Computed values

## Bi3Sb9Se10Cl2Te6 (P1, triclinic), far configuration
r2SCAN+D3(BJ) results
remark: doubtful: the cells may differ in a second way, such as a distortion that only some of them made, so their differences needn't come from the stated change
interaction energy of the pair (negative for attraction): -0.326 eV

## Ta5NbW6 (Immm), neutral W vacancy (next to 1 Nb and 7 Ta), 24-atom cell, from the pure elements
PET-MAD-S 1.6 (machine-learned potential) results
defect formation energy: 2.49 eV

## Ca5Ga2Al (Fmmm), neutral He interstitial, 32-atom cell
r2SCAN results
largest shift of a host atom: 0.099 Å

## rock-salt GaN (Fm-3m, cubic), Co incorporated on the Ga sublattice (Co_Ga), with 12.5% cobalt
r2SCAN-L results
computed widest gap near the Fermi level: 0.214 eV
computed gap between filled and empty levels: 0.214 eV
experiment: undoped GaN (P63mc): band gap = 3.39 eV (bulk)

## NiAl2O4 (I41/amd), Li substituting for Ni, 1 in 4
HSE06 results
net spin moment of the cell: 7 μB
largest spin moment on one atom: 2.093 μB

## Ti4Ir3 (P-1, triclinic), neutral Ir vacancy (V_Ir) (site 3 of 3), 28-atom supercell, Ti-rich conditions
PET-OMat-S (machine-learned potential) results
defect formation energy: 0.43 eV

## Sn2Ge9Si (P3m1, trigonal), In incorporated on the Ge sublattice (In_Ge) (site 7 of 9), site fraction 1/36
PBEsol results
remark: doubtful
substitution energy: 0.54 eV

## Sr2CaZn3Sn4 (C222, orthorhombic), Ba incorporated on the Sr sublattice (Ba_Sr), site fraction 1/6
PBEsol results
density of states within about 0.4 eV of the Fermi level: 0.293 states/eV per atom

## MgZrGe2O7 (C2, monoclinic), neutral O self-interstitial (O_i), 33-atom host supercell
r2SCAN results
net spin moment of the cell: 2 μB
largest spin moment on one atom: 1.316 μB

## Zr2Pd3NiAl2 (P3m1, trigonal)
HISS results
density of states within about 0.2 eV of the Fermi level: 0.474 states/eV per atom

## Ag2GeTe3 (Cmc2_1, orthorhombic), (110)-oriented surface, thickness t = 6.6 Å
HSE06 results
electron affinity: 4.08 eV

## WMo4S4Se6 (Cm), sheet, 1 layer
rVV10 results
computed band gap: 1.49 eV

## AlNbO4 (I41md)
PBEsol results
computed smallest direct gap: 2.101 eV

## Pd3In (Pm-3m, cubic), (311)-oriented surface, thickness t = 7.2 Å
v2-sregTM results
density of states within about 0.2 eV of the Fermi level: 0.773 states/eV per atom

## Nb2CN (P-6m2, hexagonal)
HSE06 results
density of states within about 0.4 eV of the Fermi level: 0.324 states/eV per atom

## WMo5C3 (Cm, monoclinic)
r2SCAN+SOC results
density of states within about 0.4 eV of the Fermi level: 0.509 states/eV per atom

## La3CSb (P6_3/mmc, hexagonal), (10-10)-oriented surface, thickness t = 6.0 Å
HSE06 results
remark: doubtful: it includes the strain energy of another functional's geometry
surface energy: 0.54 J/m²

## CsHg2InSe4 (I222, orthorhombic), As incorporated on the Se sublattice (As_Se), site fraction 1/16
r2SCAN results
net spin moment of the cell: 1 μB
largest spin moment on one atom: 0.477 μB

## Pt5Ni7 (C2/m, monoclinic), (001)-oriented surface, thickness t = 16.4 Å
PBEsol results
density of states within about 0.2 eV of the Fermi level: 1.630 states/eV per atom
spin polarisation near the Fermi level: -56.70 %
largest spin moment on one atom: 0.853 μB

## CaCu3O4 (Cmmm), Y substituting for Ca, 1 in 4
PBEsol results
remark: doubtful: the moment doesn't fit the electron count, so bands are partly filled on this k-mesh
density of states within about 0.4 eV of the Fermi level: 0.347 states/eV per atom
spin polarisation near the Fermi level: -1.10 %
net spin moment of the cell: 1.331 μB
largest spin moment on one atom: 0.195 μB

## PtSSe (R-3m, rhombohedral), free-standing 2D crystal, layer count 4
HSE06+D3 results
cleavage energy: 0.37 J/m²

## BaB2PbO6 (R-3, rhombohedral), Se incorporated on the O sublattice (Se_O), site fraction 1/24
HSE06 results
lattice constant a: 5.148 Å
lattice constant c: 18.39 Å
mean distance from the doped site to its nearest neighbour: 1.997 Å
change in volume per atom: 3.005 %

## Nb7WCo16 (P-43m, cubic)
SevenNet-l3i5 (machine-learned potential) results
shear modulus (Hill average): 64.70 GPa
Young's modulus (Hill average): 176.7 GPa
highest zone-centre vibration of the computed cell: 330.6 cm⁻¹
Poisson's ratio (Hill average): 0.365
longitudinal speed of sound in a polycrystal: 5.613 km/s
transverse speed of sound in a polycrystal: 2.587 km/s

## Cu3InO6 (Cmmm, orthorhombic), Cd incorporated on the Cu sublattice (Cd_Cu) (4-fold site), site fraction 1/9
PBEsol+U results
density of states within about 0.4 eV of the Fermi level: 0.350 states/eV per atom
spin polarisation near the Fermi level: -17.61 %
net spin moment of the cell: 10.92 μB
largest spin moment on one atom: 0.839 μB